Computed values

Neutral Pt on the Si site (Pt_Si) (next to 6 Ni, 1 Pt and 6 Si) in rhombohedral PtNi3Si4 (R3) (32-atom cell) was studied in r2SCAN, where its average outward breathing displacement of the defect's nearest neighbours equals 0.049 Å and its maximum host-atom displacement Δr_max equals 0.262 Å.
A neutral missing W atom (V_W) in orthorhombic IrWO5 (Amm2) (28-atom cell) was studied in PBE, where its average outward breathing displacement of the defect's nearest neighbours equals 0.176 Å and its maximum host-atom displacement Δr_max equals 0.616 Å.
A neutral missing Se atom (V_Se) (6-fold site) in hexagonal Ti3Se4 (P6_3/m) (28-atom cell) was studied in PBEsol, where its average outward breathing displacement of the defect's nearest neighbours equals 0.018 Å and its maximum host-atom displacement Δr_max equals 0.071 Å.
Within PBEsol, a neutral missing Te atom (V_Te) (next to 3 Ca and 3 Mn) in trigonal CaMn2Te3 (P-3m1) (24-atom cell) (remark: not the ground state) is found to have an average outward breathing displacement of the defect's nearest neighbours of 0.083 Å and a maximum host-atom displacement Δr_max of 0.147 Å.
Within PBE+D3(BJ), a neutral V vacancy in WVS3Se (P3m1) (24-atom cell) is found to have an average outward breathing displacement of the defect's nearest neighbours of 0.087 Å and a maximum host-atom displacement Δr_max of 0.117 Å.
Within PBEsol, a neutral missing C atom (V_C) (site 2 of 2) in trigonal Ti2CN (P-3m1) (48-atom cell) is found to have an average outward breathing displacement of the defect's nearest neighbours of 0.070 Å and a maximum host-atom displacement Δr_max of 0.071 Å.
A neutral Si-on-Ge antisite (next to 3 Ge and 1 Si) in SiGe (P-6m2) (32-atom cell) was studied in PBE, where its average outward breathing displacement of the defect's nearest neighbours equals -0.038 Å and its maximum host-atom displacement Δr_max equals 0.045 Å.
Neutral Zr on the Cu site (Zr_Cu) in tetragonal Zr2OsCu (P4/mmm) (32-atom cell) was studied in PBE, where its average outward breathing displacement of the defect's nearest neighbours equals 0.054 Å and its maximum host-atom displacement Δr_max equals 0.054 Å.
Within PBE+D3(BJ), a neutral Sb vacancy (site 3 of 3) in BiSb3Te6 (P1) (30-atom cell) is found to have an average outward breathing displacement of the defect's nearest neighbours of -0.036 Å and a maximum host-atom displacement Δr_max of 0.141 Å.
A neutral Al vacancy (site 1 of 5) in Co2PtCu2Al5 (P4mm) (40-atom cell) was studied in PBEsol, where its average outward breathing displacement of the defect's nearest neighbours equals -0.067 Å and its maximum host-atom displacement Δr_max equals 0.211 Å.
A neutral Li vacancy in LiSrTiH6 (F-43m) (36-atom cell) was studied in PBEsol, where its average outward breathing displacement of the defect's nearest neighbours equals 0.027 Å and its maximum host-atom displacement Δr_max equals 0.149 Å.
Within LDA, a neutral missing Ga atom (V_Ga) (5-fold site) in tetragonal LaPdGa3 (I-4m2) (25-atom cell) is found to have an average outward breathing displacement of the defect's nearest neighbours of -0.437 Å and a maximum host-atom displacement Δr_max of 0.651 Å.
A neutral missing In atom (V_In) (site 1 of 3) in tetragonal In6AsSb5 (P-4m2) (24-atom cell) was studied in PBE, where its average outward breathing displacement of the defect's nearest neighbours equals -0.266 Å and its maximum host-atom displacement Δr_max equals 0.385 Å.
Neutral Hf on the Zr site (Hf_Zr) (site 2 of 2) in orthorhombic ordered Hf0.25Zr0.75O2 (Pmm2) (24-atom cell) was studied in r2SCAN, where its average outward breathing displacement of the defect's nearest neighbours equals -0.024 Å and its maximum host-atom displacement Δr_max equals 0.024 Å.
Within PBE+D3(BJ), neutral Al on the Na site (Al_Na) in orthorhombic NaAlTe2 (Amm2) (36-atom cell) is found to have an average outward breathing displacement of the defect's nearest neighbours of -0.059 Å and a maximum host-atom displacement Δr_max of 0.115 Å.
Within PBE+D3(BJ), a neutral missing Pb atom (V_Pb) (site 1 of 2) in hexagonal PbI2 (lead iodide) (P6_3mc) (36-atom cell) is found to have an average outward breathing displacement of the defect's nearest neighbours of -0.101 Å and a maximum host-atom displacement Δr_max of 0.151 Å.